Hf (hafnium) in P63/mmc, in tension along [2-1-10], other stresses relaxed by r²SCAN -> d_min(Hf–Hf) at peak stress (neighbor pairs of the unstrained lattice) 3.1 Å, longest Hf–Hf bond length at peak stress (bonds as defined in the unstrained crystal) 3.42 Å